DFT results

hybrid DFT (HSE06) run on portlandite CaH2O2, neutral H vacancy (VH), 70-atom supercell (remark: doubtful) finished: calculated largest energy gap near the Fermi level = 3.134 eV